| Compound | Space group | Case | Theory | Remark | E_surf [J/m²] |
|---|---|---|---|---|---|
| tetragonal LaNi9In2 intermetallic | P4/mbm | (100) surface, 4.1 Å thick | SevenNet-0 (machine-learned potential) | - | 1.47 |
| orthorhombic tungsten aluminum oxide (WAlO4) | Cmmm | (010) surface, 10.0 Å thick | DFT (LDA) | doubtful: it includes the strain energy of another functional's geometry | 1.28 |
| hexagonal sodium gallium silicide (NaGaSi) | P63/mmc | (11-20) surface, 8.2 Å thick | HISS | doubtful: it includes the strain energy of another functional's geometry | 0.99 |
| cubic TiTaW2 intermetallic | F-43m | (110) surface, 6.7 Å thick | AM05 | doubtful: it includes the strain energy of another functional's geometry | 3.06 |
| orthorhombic ordered Na0.8Li0.2I(010) | Immm | 12.7 Å thick | DFT-r2SCAN | - | 0.12 |
| monoclinic ordered Sn0.4Ge0.6Te(010) | Cm | 4.3 Å thick | HISS | doubtful: it includes the strain energy of another functional's geometry | 0.16 |
| orthorhombic thorium aluminum carbide (Th2Al2C3) | Pnnm | (010) surface, 5.8 Å thick | DFT-PBEsol | - | 2.02 |
| Ir2PdSn4 | R-3m | (10-11) surface, 7.2 Å film | DFT-PBEsol | - | 1.00 |
| hexagonal hafnium osmium arsenide (HfOsAs) | P-62m | (10-10) surface, 22.5 Å thick | DFT-PBEsol | doubtful: the cells may differ in a second way, such as a distortion that only some of them made, so their differences needn't come from the stated change | 2.27 |
| Fe2PtPdNi2 | P4/mmm | (110) surface, 5.6 Å film | SevenNet-l3i5 (machine-learned potential) | - | 2.00 |
| tetragonal Hf3RhCo2 intermetallic | P4/mmm | (110) surface, 8.9 Å thick | DFT-HSE06 | doubtful: it includes the strain energy of another functional's geometry | 2.09 |
| Sc6ZnBi2 | P-62m | (10-10) surface, 13.5 Å film | DFT-HSE06 | doubtful: it includes the strain energy of another functional's geometry | 1.06 |
| tetragonal RhCs2F4Cl2(100) | I4/mmm | 3.5 Å thick | DFT-PBEsol | - | 0.15 |
| ScNi2B2C | I4/mmm | (100) surface, 6.7 Å film | r²SCAN+rVV10 | - | 2.78 |
| orthorhombic strontium zinc oxide (SrZnO2) | Pnma | (100) surface, 14.5 Å thick | DFT (LDA) | doubtful: it includes the strain energy of another functional's geometry | 1.47 |
| trigonal AlInPSb(11-20) | P3m1 | 6.3 Å thick | r²SCAN+D3(BJ)+SOC | doubtful: it includes the strain energy of another functional's geometry | 0.64 |
| cubic TiNb2Sn intermetallic | F-43m | (110) surface, 4.6 Å thick | DFT-PBEsol | - | 1.79 |
| hexagonal titanium sulfide (TiS) | P63/mmc | (11-20) surface, 8.0 Å thick | DFT-PBEsol | - | 1.49 |
| orthorhombic Au3CuIn intermetallic | Pmmn | (001) surface, 15.6 Å thick | DFT-r2SCAN | - | 0.82 |
| trigonal RuNi intermetallic | P3m1 | (11-20) surface, 7.9 Å thick | DFT-HSE06 | doubtful: it includes the strain energy of another functional's geometry | 2.92 |
| trigonal Fe7Co2 intermetallic | P-3m1 | (10-10) surface, 10.3 Å thick | MEAM (force field) | - | 2.51 |
| TaW3N4 | P-6m2 | (11-20) surface, 5.7 Å film | DFT-HSE06 | doubtful: it includes the strain energy of another functional's geometry | 2.09 |
| tetragonal platinum boride (PtB) | I4/mmm | (100) surface, 9.5 Å thick | DFT (LDA) | doubtful: it includes the strain energy of another functional's geometry | 2.46 |
| orthorhombic Al2GaPdRh2Hf3(010) | Amm2 | 6.2 Å thick | r²SCAN+D3(BJ)-ATM+SOC | doubtful: it includes the strain energy of another functional's geometry | 2.55 |
| tetragonal zirconium tantalum germanide (Zr2TaGe2) | P4/mbm | (100) surface, 3.5 Å thick | DFT-PBEsol | - | 2.53 |
| tetragonal ZrNbMn2 intermetallic | P4/mmm | (110) surface, 8.7 Å thick | DFT (LDA) | doubtful: it includes the strain energy of another functional's geometry | 2.77 |
| orthorhombic hafnium zirconium nitride (Hf3Zr6N) | Cmc21 | (110) surface, 8.3 Å thick | optB88-vdW | doubtful: it includes the strain energy of another functional's geometry | 1.88 |
| orthorhombic yttrium palladium germanide (Y2PdGe) | Amm2 | (110) surface, 11.5 Å thick | DFT-PBEsol | - | 1.18 |
| tetragonal yttrium manganese iron silicide (YMnFeSi2) | I-4m2 | (100) surface, 7.7 Å thick | DFT (LDA) | doubtful: it includes the strain energy of another functional's geometry | 2.55 |
| V2GaC | P63/mmc | (10-10) surface, 7.5 Å film | DFT-r2SCAN | - | 3.09 |
| γ-FeLiO2(001) | - | 4.1 Å thick | DFT-PBEsol | - | 0.74 |
| MgZr2Ti | P4/mmm | (110) surface, 4.3 Å film | DFT-PBEsol | - | 1.51 |